| compound | symmetry | system | functional | remark | result |
|---|---|---|---|---|---|
| HfSe4Zr | - | two-dimensional crystal, isotropic in-plane strain of +3% | PBEsol | - | CBM depth below vacuum 5.09 eV |
| AlF3 | Pm-3m | optimized from Pm-3m input geometry | PBE | - | frequency of the lowest Γ-point optical mode (negative values denote imaginary frequencies) 212.6 cm^-1; ⟨ε∞⟩ 1.901 |
| Na2NbO6Ta | R3 | +2% biaxial strain in (0001), no Poisson relaxation | PBE | doubtful | reciprocal of the direction-averaged inverse hole effective mass 2.516 m0 |
| Bi3S2Sb3SeTe6 | - | two-dimensional crystal, isotropic in-plane strain of +1.6% | LDA | doubtful | CBM depth below vacuum 4.58 eV |